Simulation summary

| Crystal | System | Theory | Remark | Result |
|---|---|---|---|---|
| amorphous Si3N4 surface with 4.3 NH2 nm⁻² and 4.3 NH nm⁻² | reaction [C5H7O2]* + Ru(EtCp)2 → EtCp* + [C5H7O2]Ru(EtCp) (Ru(EtCp)2 = bis(ethylcyclopentadienyl)ruthenium) at a full inhibitor layer of acetylacetone (enol) (bound by Hacac + NH2* → C5H7O2* + NH3; 3.4 per nm²), 1.16 nm² cell, gas at 10 Pa | transition-state theory on ωB97M-V//r2SCAN+rVV10 | not checked against measurements; from a constrained structure, not a true saddle; its edge-sharing tetrahedra may be unusually reactive; one patch of a glass that a learned potential made; the final products' energy is unknown; the slab has a lower form; with estimated vibrations | log10 of the net rate per site in s⁻¹, ignoring competing reactions (150 °C) -88.0; log10 of the net rate per site in s⁻¹, ignoring competing reactions (250 °C) -71.5; log10 of the net rate per site in s⁻¹, ignoring competing reactions (350 °C) -60.2 |
| aqueous conversion of C10H16N2O8 (singlet, protonated at amine N ×2 and carboxyl O ×2) to C10H16N2O8 (singlet, closed by a hydrogen bond from an acidic OH to another of its oxygens, protonated at amine N ×2 and carboxyl O ×2) | ligand, in any protonation state: ethylenediaminetetraacetate | ωB97M-V/SMD//B3LYP-D4 with no outer waters | not checked against measurements | standard Gibbs energy change at 25 °C 3.5 kJ/mol |
| amorphous SiO2 with 4.1 OH per nm² | reaction O-H* + HBpin → O-B(pin)* + H2 (HBpin = pinacolborane), 1.45 nm² cell, gas at 10 Pa | transition-state theory on r2SCAN+rVV10 | not checked against measurements; one patch of a glass that a learned potential made; the slab has a lower form | log10 of the prefactor of desorption of the gaseous product in s⁻¹ (250 °C) 12.8; log10 of the rate constant of desorption of the gaseous product in s⁻¹ (250 °C) 13.0 |
| a-InGaZnO (In:Ga:Zn = 1:2:1) | metal with a share of the trapped electrons at an O vacancy (charge 0) | HSE06 ΔSCF on r2SCAN geometries | not checked against measurements; a learned potential made the glass; some sites include a lasting rearrangement of the glass | core-level In 3d binding-energy shift (relative to its element's mean in the defect-free film, highest of 11 sites where that is In) 0.12 eV; scatter (1σ) of the core-level In 3d binding-energy shift (over 11 sites where that is In) 0.34 eV; core-level In 3d binding-energy shift (relative to its element's mean in the defect-free film, mean over the 7 sites where it's bonded to 4 O) -0.42 eV; core-level In 3d binding-energy shift (relative to its element's mean in the defect-free film, mean over the 3 sites where it's bonded to 5 O) -0.54 eV |
| gaseous Ru(cod)(CO)2 | name: dicarbonyl(1,5-cyclooctadiene)ruthenium | ωB97X-D3(BJ) | - | Hirshfeld charge on the Ru atom 0.24 e; Hirshfeld charge on the 1,5-cyclooctadiene ligand -0.05 e; least positive Hirshfeld charge on one carbonyl ligand -0.13 e; most positive Hirshfeld charge on one carbonyl ligand -0.06 e |
| hydroxylated (-111) surface of monoclinic HfO2 with 2.3 terminal OH/nm² and 2.3 bridging OH/nm² | band of the antisymmetric Hf-O stretch of OH bonded to two Hf (mixed with the skeletal bend at Hf bonded to seven O; one mode per cell) at the reacting site after the step O-H* + HfI4 → O-HfI3* + HI, 1.3 nm² cell | PBEsol | not checked against measurements; the product may have lower forms; less sure, as it couples to atoms that were held | infrared intensity (per cell, field normal to the surface) 0.3 km/mol |
| La-doped HfO2/SiO2 on Si(001) | O atom (bonded to 2 Hf at 1.91 to 1.97 Å with an angle of 144°; 2.3 Å into the amorphous HfO2 from the SiO2/HfO2 interface nearest the channel's upper face) in a stack | r2SCAN ΔSCF on HSE06 geometries | atoms' shifts narrowly missed their lab check; one small model of the interface; includes this model's interface dipole | core-level O 1s binding-energy shift (relative to the mean line inside the amorphous SiO2 on the channel's upper face) -2.78 eV |
| wurtzite-structure ZnS with 16.7% of its cation sites occupied by Ca | stress-free, one quasi-random Zn40Ca8S48 cell, single domain | LDA | not checked against measurements; uncertain, as one strain is very soft; functionals disagree widely | piezoelectric constant d33 21.8 pm/V |
| the gas-phase dissociative ionization e⁻ + MoSF2 → MoSF + F⁺ + 2 e⁻ | - | CCSD(T)//ωB97X-D3(BJ) | not checked against measurements; some of this molecule's thresholds have a large triples correction | thermochemical threshold energy at 0 K 22.61 eV |
| intermediate in the aqueous cleavage of the Si-H bond of Si(OSiH3)3-H (a cluster model of silicon's native oxide) by HF | 3 further explicit waters, etchant at 1 mol/L, associative path; at this point: adduct | ωB97M-V/SMD//B3LYP-D4 | - | Si-H Wiberg bond order (bond to the leaving group) 0.82; intrinsic atomic orbital charge on the central Si 1.66 e; intrinsic atomic orbital charge on the leaving H -0.23 e; Si-F Wiberg bond order (new bond) 0.46 |
| the reaction HCOOH* → CHOH* + O* on Mo(110) precovered with 8.9 Cl per nm² | 1.12 nm² cell | harmonic transition-state theory on RPBE//rev-vdW-DF2 | the layer rearranges into a higher form than its reference, and a lower one may exist; any barrier to entering the layer is left out | log10 of the reaction probability per collision from the gas (300 °C, if the layer doesn't block it) -20.2 |
| dissociative electron attachment to gas-phase Ni(CO)3(py) yielding Ni(CO)3⁻ and pyridine | py: pyridine | r2SCAN-D4//ωB97X-D3(BJ) | not checked against measurements; the double hybrid and the other functionals disagree | thermochemical threshold energy at 0 K -0.52 eV |
| low-density amorphous InGaZnO4 (5.24 g/cm³) | Zn atom (neighbours O at 1.85, 1.86 and 2.00 Å; nearest metal Ga at 2.72 Å; 4.1 Å from the defect) at an O vacancy (charge +1; the missing O was bonded to 1 In, 1 Ga and 1 Zn; nearest metals In at 1.8 Å, Zn at 2.1 Å, Ga at 2.8 Å, In at 3.0 Å and Ga at 3.3 Å) | HSE06 on r2SCAN geometries | not checked against measurements; a learned potential made the glass; the isotropic part lacks core polarization; this form is never the stable one in HSE06 | isotropic ⁶⁷Zn hyperfine coupling 21.5 MHz; principal ⁶⁷Zn hyperfine value (smallest in size) 21.0 MHz; principal ⁶⁷Zn hyperfine value (middle in size) 21.1 MHz; principal ⁶⁷Zn hyperfine value (largest in size) 22.5 MHz |
| amorphous Ga2O3 | Ga atom (bonded to 4 O at 1.83 to 1.87 Å) (the 3rd highest in coupling of 3 such), defect-free, quenched sample 4 | r2SCAN | such values missed their lab check; a learned potential made the glass | quadrupole coupling C_Q of ⁷¹Ga 12.3 MHz; field-gradient asymmetry η 0.17 |
| (011) twin boundary in NiSi of MnP structure type | - | PBEsol | not checked against measurements | work of separation 3.47 J/m² |
| a-InGaZnO (In:Ga:Zn = 4:1:1) | Zn atom (bonded to 4 O at 1.95 to 2.03 Å), defect-free, quenched sample 2 | HSE06 on r2SCAN geometries | such values missed their lab check; a learned potential made the glass | quadrupole coupling C_Q of ⁶⁷Zn -16.9 MHz |